According to r2SCAN+rVV10, ordered CoCl0.5I2.5 (Amm2, no. 38) (on the lattice of V2ClI5) has a mean nearest-neighbour (NN) spacing of 2.489 angstrom and a mean first-shell distance ⟨R⟩ for the Co site of 2.296 angstrom.
At the HSE06+D3 level, C2H6Hg (P21/c, no. 14) (+3.38% shear strain between [001] and [010]) shows a mean nearest-neighbour (NN) spacing of 1.204 angstrom, a shortest Hg–X distance (X in the first shell) of 2.104 angstrom and a longest Hg bond length in the first coordination shell of 2.108 angstrom.
According to PBEsol, C1 N2 V2 W1 (Fmmm, no. 69) (on the lattice of CrV2CN2) has a mean nearest-neighbour (NN) spacing of 2.022 angstrom and an average W-site bond length (6 nearest neighbors) of 2.057 angstrom.
According to r²SCAN, V7Rh (I4/mmm) (-3% biaxial strain in the (001) plane, other dimensions held) has a mean nearest-neighbour (NN) spacing of 2.499 angstrom, a shortest V–X distance (X in the first shell) of 2.485 angstrom and a longest V bond length in the first coordination shell of 3.036 angstrom.
At the PBEsol level, ordered MgGeS1.5Se0.5 (C2/m, no. 12) (on the lattice of Mg2Mn2S3Se) shows a mean nearest-neighbour (NN) spacing of 2.574 angstrom and an average Ge-site bond length (6 nearest neighbors) of 2.638 angstrom.
At the r²SCAN level, As1 C1 Nb3 (Cmcm, no. 63) (on the lattice of V3CAs) shows a mean nearest-neighbour (NN) spacing of 2.133 angstrom and an average Nb-site bond length (2 nearest neighbors) of 2.074 angstrom.
According to HSE06, the tin fluoride SnF2 (P4/nmm, no. 129) (on the lattice of PbF2) has a mean nearest-neighbour (NN) spacing of 2.554 angstrom and an average Sn-site bond length (9 nearest neighbors) of 2.639 angstrom.
At the r²SCAN level, RuO2 (P42/mnm) (+1% biaxial strain in the (110) plane, other dimensions held) shows a mean nearest-neighbour (NN) spacing of 1.948 angstrom, a shortest Ru–X distance (X in the first shell) of 1.940 angstrom and a longest Ru bond length in the first coordination shell of 2.005 angstrom.